Q: What does PBE0-D3(BJ) give for the gas-phase reaction ZnCl(hmds) → ZnCl + hmds (hmds: bis(trimethylsilyl)amido)?
A: The Zn-N distance to the leaving ligand in the reactant is 1.807 Å, the total Wiberg-Mayer bond order to the leaving ligand is 0.49, the relaxed force constant of the bond that breaks is 333 N/m, the Bader charge on the leaving ligand in the reactant is -0.50 e and the electronic dissociation energy to unrelaxed fragments is 382 kJ/mol.

Task: estimate the PBE0-D3(BJ) result for the gas-phase reaction Zn(NMe2) → Zn + NMe2.
Answer: Zn-N distance to the leaving ligand in the reactant 1.901 Å, total Wiberg-Mayer bond order to the leaving ligand 0.55, relaxed force constant of the bond that breaks 124 N/m, Bader charge on the leaving ligand in the reactant -0.44 e and electronic dissociation energy to unrelaxed fragments 48 kJ/mol